When Y₅Ga₂Sn₂ (Cmce) is calculated with DFT-r2SCAN, the states at the Fermi level per eV per atom of its element (Y 4d) is 0.50, the states at the Fermi level per eV per atom of its element (Ga 4s) is 0.009, the states at the Fermi level per eV per atom of its element (Ga 4p) is 0.34, the states at the Fermi level per eV per atom of its element (Sn 5s) is 0.014 and the states at the Fermi level per eV per atom of its element (Sn 5p) is 0.54. We ran r²SCAN shifted to the HSE06 gap on Ba₄CaTi₅O₁₅ (P4/mmm) and found that its refractive index at 589 nm (across c) is 2.39 and its refractive index at 589 nm (along c) is 2.40.